{"formula": "TaLa2NaRb4O8", "sg": "No. 64", "xc": "DFT-HSE06", "calculated band gap [eV]": 4.30}
{"formula": "AlLiKRbAs2", "sg": "No. 57", "xc": "HSE06+D3", "calculated band gap [eV]": 2.59}
{"formula": "Ti2CS2", "sg": "No. 164", "xc": "DFT-r2SCAN", "calculated band gap [eV]": 0.00}
{"formula": "Ge5O(AsO4)6", "sg": "P-31c", "xc": "G0W0 with spin-orbit coupling", "calculated band gap [eV]": 5.91}